Q: What does rev-vdW-DF2 give for the band of the O-H stretch of hydrogen-bonded OH bonded to Mo and Si (one mode per cell) at the reacting site after the step Mo(CO)6 → Mo(CO)5* + CO on α-cristobalite SiO$_2$(101) surface with 4.9 single silanol groups per nm² (1.6 nm² cell) (remark: such values missed their lab check in r2SCAN+rVV10; the product may have lower forms)?
A: The harmonic wavenumber is 3341 cm-1.

Q: What does r2SCAN give for a substitutional Pt impurity next to the H interstitial (Pt$_{\mathrm{Si}}$–H$_{\mathrm{i}}$) in diamond cubic elemental silicon (Fd-3m) (charge -1, C1 but nearly Cs symmetry, local vibrational mode: the 2nd highest of 3, a bend or wag of H across its bond to Pt) (remark: the ground state's spin is unsure)?
A: The harmonic wavenumber is 617 cm-1 and the harmonic wavenumber (64-site cell, one k-point) is 637 cm-1.